First-principles data

compound & symmetry & functional & result \\
\hline
PdSnAs & P21/c, #14 & r2SCAN & elastic constant (C46) -0.6 GPa \\
BaRhSn5 & P4/mmm & r2SCAN & permittivity at 633 nm (ε1) -4.5; permittivity at 633 nm (ε2) 27 \\